At the HISS level, an interstitial H atom near the interface of a SiO2 layer on Si(111) (distance to interface 2 = 2.0 Å, in a-SiO2, CN(O) = 1 at q = +1, CN(H) = 1 at q = -1) (remark: one site in one model; the defect moves or rebonds away from this site; the same calculation in HSE06 missed its lab check) shows a defect level (+1/0) above E_V of silicon of 1.04 eV and a defect level (0/-1) above E_V of silicon of 1.34 eV.